First-principles data

cubic ZnIn3N4 (P-43m, no. 215), (110) slab / DFT-r2SCAN / surface energy: 1.40 J/m2
rhombohedral Rb7Na3Er4GeF24 (R3, no. 146) / DFT-HSE06 (remark: 4f levels left out) / calculated band gap: 6.56 eV
monoclinic Sr4Dy4AgCu2AuTe6Se6 (Pm, no. 6) / r2SCAN+rVV10 / density: 6.79 g/cm³ / energy above competing phases: 31 meV/atom
B2P2O7F2 (P1) / DFT-r2SCAN / formation energy: -2.56 eV/atom
cubic Ag3Sn2Ge3P6 (I-43m, no. 217), carriers: electrons / DFT-HSE06 / electron mass in HSE06, in the lightest direction: 0.25 mₑ / electron mass in HSE06, in the heaviest direction: 0.25 mₑ / assured density-of-states mass of the electrons in HSE06: 0.77 mₑ / complexity factor of the electrons in HSE06: 5.5 / assured complexity factor of the electrons in HSE06: 5.5 / least vertical distance from the electrons' band to the next, near its edge, in HSE06: 0.18 eV
monoclinic Li5Mn4Ga5CrTe15 (Cm, no. 8) / DFT-r2SCAN / density: 4.67 g/cm³ / energy above competing phases: 47 meV/atom / cohesive energy: 3.06 eV/atom
SbTe (Fm-3m), (331) surface / r2SCAN+rVV10 / surface energy: 0.17 J/m2
MnSc4Zr3N8 (R-3m) / DFT-r2SCAN / volume: 11.6 Å³/atom
tetragonal CuGaSi2P4 (I-4, no. 82), (102) slab / DFT-r2SCAN (remark: may be polar) / surface energy: 1.05 J/m2
PdIBr (I-4), temperature: 300 / Boltzmann equation in r2SCAN / mean lattice thermal conductivity in r2SCAN at 300 K: 0.84 W/(m K) / lattice thermal conductivity in its worst direction at 300 K by the Boltzmann equation in r2SCAN: 0.57 W/(m K) / ratio of the best direction's lattice thermal conductivity to the worst's at 300 K by the Boltzmann equation in r2SCAN: 2.43 / mean width of the phonons, as a share of their frequency, at 300 K by the Boltzmann equation in r2SCAN: 2.00 % / share of the lattice thermal conductivity that is tunnelling between modes at 300 K by the Boltzmann equation in r2SCAN: 11.28 %
rhombohedral Na2PtAl3O6 (R-3m, no. 166) / DFT-r2SCAN / bulk modulus: 172 GPa
Tl2Pb2O3 (I213) / rev-vdW-DF2 / formation energy: -0.88 eV/atom
rhombohedral Rb2Na2Sn2Sb2BrCl (R3m, no. 160) / phonons at Γ and the response to a field (r2SCAN+rVV10) / static permittivity, as AMSET was given it: 10.2 / polar phonon's effective energy: 19 meV
K2SrTe (I4/mmm) / r2SCAN+rVV10 / shear modulus: 5 GPa / Young's modulus: 12 GPa
hexagonal ScBeSi (P-6m2, no. 187) / DFT (LDA) / repulsion by spin fluctuations μₛ: 0.09
tetragonal LiMg2Ga4 (I4/mmm, no. 139) / r2SCAN, for the best-conducting or the mean polarisation / energy of the lowest plasmon for the best-conducting or the mean polarisation: 13.24 eV
monoclinic TaBi7H2 (C2/m, no. 12) / DFT-r2SCAN / net magnetic moment: 0.00 μB/atom
trigonal AlSiCN (P3m1, no. 156) / DFT-HSE06 / formation energy: -0.86 eV/atom
orthorhombic CdSc2O4 (Cmcm, no. 63) / DFT-r2SCAN / formation energy: -3.05 eV/atom
orthorhombic GaAlO3 (Pna21, no. 33) / DFT-r2SCAN / largest longitudinal piezoelectric stress coefficient: 0.94 C/m² / largest longitudinal piezoelectric strain coefficient: 3.6 pC/N / largest longitudinal piezoelectric voltage coefficient: 30.8 mV m/N / largest piezoelectric shear coefficient: 6.5 pC/N / hydrostatic piezoelectric coefficient: 1.5 pC/N / largest coupling of a longitudinal thickness vibration: 2.2 %
monoclinic Ir2Pt3P10 (P21/c, no. 14), (100) slab / DFT-r2SCAN (remark: may be polar) / surface energy: 1.47 J/m2
rhombohedral CaMg3Cu20CdZn15 (R3m, no. 160) / DFT-r2SCAN / bulk modulus: 112 GPa
NbSiB (Cmcm) / DFT-r2SCAN / volume: 11.7 Å³/atom
LiAsP2S6 (R3) / DFT-r2SCAN / volume: 21.8 Å³/atom